Task: estimate the PET-OMat-S (machine-learned potential) result for neutral antisite lead on the bromine sublattice (Pb_Br) (site 2 of 3) in SnPb2Br6 (R-3m) (36-atom supercell, elemental reference states) (remark: doubtful: it includes the strain energy of another functional's geometry).
Answer: defect formation energy 3.8 eV

Q: What does HSE03 give for RhCs2F4Cl2 (I4/mmm)?
A: The calculated band gap is 1.9 eV.

Task: estimate the DFT (PBEsol) result for a neutral Li-on-Rh antisite in Li2CuRhO4 (P2/m) (32-atom cell).
Answer: density of states within about 0.4 eV of the Fermi level 0.467 states/eV per atom, spin polarisation near the Fermi level -18.70 %, net spin moment of the cell 3.243 μB and largest spin moment on one atom 0.592 μB

Q: What does vdW-DF-C09 give for neutral antisite titanium on the platinum sublattice (Ti_Pt) in NiPt2Ti3Si3 (Imm2) (cell size N_atoms = 36)?
A: The net spin moment of the cell is 3.962 μB and the largest spin moment on one atom is 1.269 μB.

Task: estimate the MACE-MPA-0 (machine-learned potential) result for Y2NiN2 (I4/mmm).
Answer: energy of formation -1.3 eV per atom

Task: estimate the PET-OMat-S (machine-learned potential) result for Ga2RuMg (P21/c).
Answer: volume 17 Å³ per atom

Task: estimate the DFT (PBEsol) result for Cu3ZnO4 (Pm-3m).
Answer: elastic Debye temperature 418.4 K

Task: estimate the TM result for Ta4HfSi3 (101) (I4/mcm) (film 11.3 angstroms in thickness).
Answer: density of states within about 0.2 eV of the Fermi level 0.655 states/eV per atom